First-principles data

[G0W0@ωB97X-D3(BJ)//ωB97X-D3(BJ)] gaseous Y(vinyl)3, name: trivinylyttrium (remark: not checked against measurements): binding energy of the occupied level numbered 1 from the HOMO, degenerate sets counted once = 9.0 eV, binding energy of the occupied level numbered 2 from the HOMO, degenerate sets counted once = 9.4 eV, binding energy of the occupied level numbered 3 from the HOMO, degenerate sets counted once = 10.0 eV, binding energy of the occupied level numbered 4 from the HOMO, degenerate sets counted once = 10.3 eV, binding energy of the occupied level numbered 5 from the HOMO, degenerate sets counted once = 10.6 eV, binding energy of the occupied level numbered 6 from the HOMO, degenerate sets counted once = 13.6 eV
[G0W0@ωB97X-D3(BJ)//ωB97X-D3(BJ)] gaseous Mg(SiMe3)2, name: bis(trimethylsilyl)magnesium: binding energy of the occupied level numbered 1 from the HOMO, degenerate sets counted once = 7.5 eV
[G0W0@ωB97X-D3(BJ)//ωB97X-D3(BJ)] gaseous RhCp(cod), name: (1,5-cyclooctadiene)(cyclopentadienyl)rhodium (remark: not checked against measurements): binding energy of the occupied level numbered 1 from the HOMO, degenerate sets counted once = 7.0 eV, binding energy of the occupied level numbered 2 from the HOMO, degenerate sets counted once = 7.7 eV, binding energy of the occupied level numbered 3 from the HOMO, degenerate sets counted once = 8.3 eV, binding energy of the occupied level numbered 4 from the HOMO, degenerate sets counted once = 8.6 eV, binding energy of the occupied level numbered 5 from the HOMO, degenerate sets counted once = 8.6 eV, binding energy of the occupied level numbered 6 from the HOMO, degenerate sets counted once = 9.4 eV
[G0W0@ωB97X-D3(BJ)//ωB97X-D3(BJ)] gaseous TiCl3I, name: trichloroiodotitanium (remark: not checked against measurements): binding energy of the occupied level numbered 1 from the HOMO, degenerate sets counted once = 10.4 eV, binding energy of the occupied level numbered 2 from the HOMO, degenerate sets counted once = 11.7 eV, binding energy of the occupied level numbered 3 from the HOMO, degenerate sets counted once = 11.9 eV, binding energy of the occupied level numbered 4 from the HOMO, degenerate sets counted once = 12.5 eV, binding energy of the occupied level numbered 5 from the HOMO, degenerate sets counted once = 13.0 eV, binding energy of the occupied level numbered 6 from the HOMO, degenerate sets counted once = 13.5 eV
[G0W0@ωB97X-D3(BJ)//ωB97X-D3(BJ)] gaseous OEt, name: ethoxyl radical (remark: not checked against measurements; a structure keeps a stray imaginary mode): binding energy of the occupied level numbered 1 from the HOMO, degenerate sets counted once = 10.6 eV, binding energy of the occupied level numbered 2 from the HOMO, degenerate sets counted once = 11.3 eV, binding energy of the occupied level numbered 3 from the HOMO, degenerate sets counted once = 12.2 eV, binding energy of the occupied level numbered 4 from the HOMO, degenerate sets counted once = 13.5 eV, binding energy of the occupied level numbered 5 from the HOMO, degenerate sets counted once = 13.9 eV, binding energy of the occupied level numbered 6 from the HOMO, degenerate sets counted once = 14.3 eV
[G0W0@ωB97X-D3(BJ)//ωB97X-D3(BJ)] gaseous Sn(Me-amd)2, name: bis(N,N'-dimethylacetamidinato)tin: binding energy of the occupied level numbered 1 from the HOMO, degenerate sets counted once = 7.3 eV
[G0W0@ωB97X-D3(BJ)//ωB97X-D3(BJ)] gaseous ZrCl3(dmp), name: trichloro(3-dimethylaminopropyl)zirconium (remark: not checked against measurements): binding energy of the occupied level numbered 1 from the HOMO, degenerate sets counted once = 9.4 eV, binding energy of the occupied level numbered 2 from the HOMO, degenerate sets counted once = 10.8 eV, binding energy of the occupied level numbered 3 from the HOMO, degenerate sets counted once = 11.2 eV, binding energy of the occupied level numbered 4 from the HOMO, degenerate sets counted once = 11.4 eV, binding energy of the occupied level numbered 5 from the HOMO, degenerate sets counted once = 11.8 eV, binding energy of the occupied level numbered 6 from the HOMO, degenerate sets counted once = 12.0 eV
[G0W0@ωB97X-D3(BJ)//ωB97X-D3(BJ)] gaseous GaH3(NH3), name: amminetrihydridogallium: binding energy of the occupied level numbered 1 from the HOMO, degenerate sets counted once = 10.2 eV
[G0W0@ωB97X-D3(BJ)//ωB97X-D3(BJ)] gaseous GeEtCl3, name: trichloro(ethyl)germane: binding energy of the occupied level numbered 1 from the HOMO, degenerate sets counted once = 11.3 eV, binding energy of the occupied level numbered 2 from the HOMO, degenerate sets counted once = 11.9 eV, binding energy of the occupied level numbered 3 from the HOMO, degenerate sets counted once = 12.4 eV, binding energy of the occupied level numbered 4 from the HOMO, degenerate sets counted once = 13.3 eV, binding energy of the occupied level numbered 5 from the HOMO, degenerate sets counted once = 13.5 eV, binding energy of the occupied level numbered 6 from the HOMO, degenerate sets counted once = 13.8 eV
[G0W0@ωB97X-D3(BJ)//ωB97X-D3(BJ)] gaseous Hf(OMe)3(SMe), name: (methanethiolato)trimethoxohafnium (remark: not checked against measurements): binding energy of the occupied level numbered 1 from the HOMO, degenerate sets counted once = 8.6 eV, binding energy of the occupied level numbered 2 from the HOMO, degenerate sets counted once = 9.6 eV, binding energy of the occupied level numbered 3 from the HOMO, degenerate sets counted once = 10.3 eV, binding energy of the occupied level numbered 4 from the HOMO, degenerate sets counted once = 10.6 eV, binding energy of the occupied level numbered 5 from the HOMO, degenerate sets counted once = 10.9 eV, binding energy of the occupied level numbered 6 from the HOMO, degenerate sets counted once = 11.3 eV
[G0W0@ωB97X-D3(BJ)//ωB97X-D3(BJ)] gaseous Hf(NMe2)2(NEtMe), name: bis(dimethylamido)(ethylmethylamido)hafnium (remark: not checked against measurements): binding energy of the occupied level numbered 1 from the HOMO, degenerate sets counted once = 5.5 eV, binding energy of the occupied level numbered 2 from the HOMO, degenerate sets counted once = 8.1 eV, binding energy of the occupied level numbered 3 from the HOMO, degenerate sets counted once = 8.4 eV, binding energy of the occupied level numbered 4 from the HOMO, degenerate sets counted once = 10.9 eV, binding energy of the occupied level numbered 5 from the HOMO, degenerate sets counted once = 11.2 eV, binding energy of the occupied level numbered 6 from the HOMO, degenerate sets counted once = 12.4 eV
[G0W0@ωB97X-D3(BJ)//ωB97X-D3(BJ)] gaseous Co(CO)2(NO)(thf), name: dicarbonyl(nitrosyl)(tetrahydrofuran)cobalt (remark: not checked against measurements; spin-contaminated): binding energy of the occupied level numbered 1 from the HOMO, degenerate sets counted once = 7.4 eV, binding energy of the occupied level numbered 2 from the HOMO, degenerate sets counted once = 7.6 eV, binding energy of the occupied level numbered 3 from the HOMO, degenerate sets counted once = 8.2 eV, binding energy of the occupied level numbered 4 from the HOMO, degenerate sets counted once = 8.5 eV, binding energy of the occupied level numbered 5 from the HOMO, degenerate sets counted once = 8.8 eV, binding energy of the occupied level numbered 6 from the HOMO, degenerate sets counted once = 9.3 eV